DFT results

orthorhombic GaAl4Sb5 (Imm2) by r²SCAN+rVV10 => net spin moment 0.00 Bohr magnetons per atom
rhombohedral LuSc5Au6Sb8 (R3m) by r²SCAN+rVV10 => net spin moment 0.00 Bohr magnetons per atom
orthorhombic CuAlTeSe (P2221) by r²SCAN+rVV10 => net spin moment 0.00 Bohr magnetons per atom
trigonal GaAlF6 (P312) by PBE0 => net spin moment 0.00 Bohr magnetons per atom
tetragonal K5MnZrTaO5F6 (P4/nmm) by r²SCAN+U+rVV10 => net spin moment 0.00 Bohr magnetons per atom
GaSe (P-6m2) by vdW-DF-cx => net spin moment 0.00 Bohr magnetons per atom
cubic Dy4MgRu (F-43m) by DFT (r2SCAN) (remark: 4f moments left out) => net spin moment 0.00 Bohr magnetons per atom
rhombohedral CaBrF (R-3m) by r²SCAN+rVV10 => net spin moment 0.00 Bohr magnetons per atom
orthorhombic CsRbWO2F4 (Ama2) by DFT (r2SCAN) => net spin moment 0.00 Bohr magnetons per atom
Be2VN3 (Cmc21) by DFT (r2SCAN) => net spin moment 0.00 Bohr magnetons per atom
monoclinic Li2SnS3 (C2/m) by r²SCAN+rVV10 => net spin moment 0.00 Bohr magnetons per atom
monoclinic GaWN3 (Cc) by DFT (r2SCAN) => net spin moment 0.00 Bohr magnetons per atom
CsAsCl2F2 (Cmcm) by hybrid DFT (HSE06) => net spin moment 0.00 Bohr magnetons per atom
rhombohedral PbSnTe2 (R3m) by DFT (r2SCAN) => net spin moment 0.00 Bohr magnetons per atom
Bi2Ta3Nb3S12 (P321) by hybrid DFT (HSE06) => net spin moment 0.00 Bohr magnetons per atom
orthorhombic MgMnSi (Pnma) by DFT (r2SCAN) => net spin moment 0.00 Bohr magnetons per atom
monoclinic K5(O2)Br3 (C2/m) by r²SCAN+rVV10 => net spin moment 0.00 Bohr magnetons per atom
tetragonal NaLi2Ca3Mg3SbAs2Te3 (P4/nmm) by DFT (r2SCAN) => net spin moment 0.00 Bohr magnetons per atom
triclinic GaAl(H2S)BrCl5·H2O (P-1) by r²SCAN+rVV10 => net spin moment 0.00 Bohr magnetons per atom
tetragonal Li3Ti4O8 (P-4m2) by DFT (PBEsol) (remark: the magnetic order is undecided) => net spin moment 0.03 Bohr magnetons per atom
monoclinic YMg2SbO6 (C2/m) by DFT (r2SCAN) => net spin moment 0.00 Bohr magnetons per atom
AgGaO2 (Pna21) by DFT (r2SCAN) => net spin moment 0.00 Bohr magnetons per atom
trigonal MnOs3Al2 (P-3m1) by DFT (r2SCAN) => net spin moment 0.00 Bohr magnetons per atom
cubic Ag3Sc2V3O12 (Ia-3d) by DFT (r2SCAN) => net spin moment 0.00 Bohr magnetons per atom
GaTaO4 (Pnc2) by DFT (r2SCAN) => net spin moment 0.00 Bohr magnetons per atom
rhombohedral Li4IrGa2 (R-3m) by DFT (r2SCAN) => net spin moment 0.00 Bohr magnetons per atom
cubic Cs2CuSbCl6 (Fm-3m) by r²SCAN+U+rVV10 => net spin moment 0.00 Bohr magnetons per atom
MgTi3N4 (R-3m) by DFT (r2SCAN) => net spin moment 0.00 Bohr magnetons per atom
rhombohedral KGaAl2SnP4 (R3m) by r²SCAN+rVV10 => net spin moment 0.00 Bohr magnetons per atom
tetragonal Cu2CdSiS4 (P-42m) by hybrid DFT (HSE06) => net spin moment 0.00 Bohr magnetons per atom
monoclinic MgIrSbS3 (P21) by r²SCAN+rVV10 => net spin moment 0.00 Bohr magnetons per atom
rhombohedral Mg3AlHfTi3N8 (R-3m) by DFT (r2SCAN) => net spin moment 0.00 Bohr magnetons per atom